Q: What does HSE06 hybrid DFT give for Ba₄O₃ (P4̄3m) (+3.6% biaxial strain in the (111) plane, other dimensions held)?
A: The theoretical E_gap is 0.3 eV.

Task: estimate the DD-RSH-CAM result for Ba₂Ag₅BiSe₆ (C2/m).
Answer: theoretical E_gap 1.9 eV

Q: What does HSE06 hybrid DFT give for ZrSi (Fm3̄m)?
A: The theoretical E_gap is 0.0 eV.
In experiments on ZrSi (phase not stated), the band gap is 0 eV (metallic, no gap).

Task: estimate the HSEsol result for LaMgNi₂Ga₂ (P3̄m1).
Answer: theoretical E_gap 0.0 eV